HSE06 on r2SCAN geometries run on amorphous-phase InGaZnO4, O atom (neighbours Zn at 2.09 Å (which has 4 O), In at 2.10 Å (4 O), In at 2.29 Å (6 O), In at 2.34 Å (6 O); H at 2.17 Å; 2.17 Å from the defect) at interstitial H (charge 0; as H on metal; nearest metals Zn at 1.7 Å, In at 2.1 Å, In at 2.7 Å, In at 3.1 Å and Ga at 3.3 Å) (remark: a learned potential made the glass; the structure isn't a minimum in HSE06; this form is never the stable one in HSE06) finished: oxygen-17 isotropic hyperfine coupling (HFC) = -54.0 MHz, ¹⁷O hyperfine principal value (smallest in magnitude) = -20.0 MHz, principal ¹⁷O HFCC (middle in magnitude) = -21.0 MHz, largest-magnitude ¹⁷O A-tensor principal component = -122 MHz